Task: estimate the r2SCAN result for BaCrRuH6 (Cc).
Answer: formation energy from the elements -0.3 eV atom⁻¹

Task: estimate the HSE06 result for MgIn2S4 (R-3m).
Answer: formation energy from the elements -0.9 eV atom⁻¹

Q: What does r2SCAN give for Li2Ag2GeS4 (Ccce)?
A: The formation energy from the elements is -0.7 eV atom⁻¹.

Task: estimate the r2SCAN+D4 result for TeSe2 (C2/m).
Answer: formation energy from the elements 0.0 eV atom⁻¹

Q: What does r2SCAN+rVV10 give for AgCuSe (C2/m)?
A: The formation energy from the elements is -0.1 eV atom⁻¹.

Task: estimate the r2SCAN result for CrSeCl (P3m1).
Answer: formation energy from the elements -1.2 eV atom⁻¹

Task: estimate the r2SCAN+rVV10 result for RbGeBr3 (Imma).
Answer: formation energy from the elements -1.2 eV atom⁻¹

Q: What does PBEsol give for RuReO4 (I41md)?
A: The formation energy from the elements is -1.3 eV atom⁻¹.

Q: What does r2SCAN give for SrAuBi (F-43m)?
A: The formation energy from the elements is -0.8 eV atom⁻¹.

Q: What does r2SCAN give for Al2SiS (I-42d)?
A: The formation energy from the elements is -0.4 eV atom⁻¹.

Task: estimate the HSEsol result for AgBiSCl2 (Cmcm).
Answer: formation energy from the elements -0.7 eV atom⁻¹

Task: estimate the r2SCAN result for Sc2Pd2In (P4/mbm).
Answer: formation energy from the elements -0.9 eV atom⁻¹